Simulation summary

Al2CoTeO8 (space group Cmmm, orthorhombic) was studied in HSE06, where its highest spin moment of any atom equals 0.792 Bohr magnetons.

PbNiCl6 (space group R-3, rhombohedral) was studied in HSE06, where its electron band mass equals 0.73 m_0.

Within PBEsol, FeSnH (space group Pmma, orthorhombic) is found to have a D_calc of 8.447 g cm⁻³, a nearest-neighbor distance averaged over all atoms of 1.928 Å, a unit cell dimension a of 4.171 Å, a cell length b of 3.254 Å, a c of 5.086 Å and a mean distance between the tin site and the 4 closest atoms of 2.427 Å.

AlCoMg2 (space group P63/mmc, hexagonal) was studied in HSE06 (remark: without LO-TO splitting), where its ω_max(Γ) equals 352 cm-1.

Within PET-MAD-S 1.6 (machine-learned potential), Ga2Pt2ScIn (space group P-3m1, trigonal) is found to have a Hill shear modulus of 28.76 GPa, a Young's modulus (Voigt–Reuss–Hill average) of 79.46 GPa, a stiffness matrix element C11 of 196.0 GPa, a stiffness matrix element C12 of 128.5 GPa, a stiffness matrix element C13 of 67.50 GPa and a stiffness matrix element C33 of 132.8 GPa.

ReMoW2Se8 (space group Imm2, orthorhombic) (+3% biaxial strain in the (010) plane, other dimensions held) was studied in r2SCAN+D3(BJ), where its calculated energy gap equals 0.00 eV.

Within r²SCAN, BiAlPt2ZrHf (space group I-4, tetragonal) is found to have an electron band mass of 0.69 m_0.

Within r2SCAN+D3(BJ), Sn2NbSe2S4 (space group C2/m, monoclinic) (-0.75% biaxial strain in the (001) plane) is found to have an average volume per atom of 23.2 Å³/atom.

Within r²SCAN, AlSn2NbO6 (space group Amm2) is found to have an average volume per atom of 12.6 Å³/atom.

TiMoZrHfO8 (space group P222, orthorhombic) (-0.8% uniaxial strain along [010]) was studied in r2SCAN+SOC, where its net spin moment equals 0.17 Bohr magnetons per atom.

Within SOGGA11, Ni6Pt2Fe6PdCo (space group Cm, monoclinic) is found to have a density of electronic states g(E) within roughly 0.4 eV on either side of the Fermi level of 1.180 states/eV per atom, a spin polarization near the Fermi level of -41.21 % and a highest spin moment of any atom of 2.687 Bohr magnetons.

IrGe (space group Pnma, orthorhombic) was studied in PBEsol, where its density of electronic states g(E) within roughly 0.2 eV on either side of the Fermi level equals 0.572 states/eV per atom.

C34H54Se2 (space group P-1, triclinic) was studied in rVV10 (remark: doubtful), where its electron band mass equals 6.12 m_0.

Al3CuP2Te2 (space group P-4m2, tetragonal) was studied in MACE-MPA-0 (machine-learned potential), where its lowest zone-centre optic mode frequency (negative when imaginary) equals 48.64 cm-1.

In2Ag2STe3 (space group C2, monoclinic) was studied in r2SCAN+D3(BJ) (remark: doubtful: it includes the strain energy of another functional's geometry), where its E_f equals -0.39 eV atom⁻¹.

Ta2Se3 (space group P21/m, monoclinic) (+1.5% biaxial strain in the (001) plane) was studied in HISS, where its density of electronic states g(E) within roughly 0.2 eV on either side of the Fermi level equals 0.230 states/eV per atom, its E(ε) − E(0) equals 4.488 meV/atom and its average in-plane normal stress (+ tensile, − compressive) equals 2.249 GPa.